Computed values

TiN(111) fully covered by F atoms sitting where the next N layer would be, reaction F* + aniline → NHPh* + HF, 0.93 nm² supercell / RPBE//r²SCAN+rVV10 (remark: r2SCAN+rVV10 missed its lab check on barriers) / activation barrier relative to the adsorbed state 2.59 eV / ΔE_TS (vs. separated reactants) 2.93 eV
amorphous InGaZnO4 quenched at 270 K/ps, In atom (bonded to 5 O; to 6 O without the defect; 3.53 Å from the defect) at interstitial H (charge -1; as a hydroxyl; nearest metals Zn at 2.6 Å, Zn at 2.7 Å, Zn at 2.8 Å, In at 2.9 Å and In at 3.3 Å) / r²SCAN (remark: not checked against measurements; a learned potential made the glass; metals trap two of the electrons, and in HSE06 such forms are almost never as stable as charge +1; includes a lasting rearrangement of the glass; without the cell's charged background, about 0.2 eV higher per unit of positive charge; with the core hole its sign may differ) / initial-state In 1s core-level shift (CLS) from the mean In binding energy in the defect-free film 0.28 eV / initial-state contribution to the In 1s binding energy shift, referenced to the same atom with no defect present 0.09 eV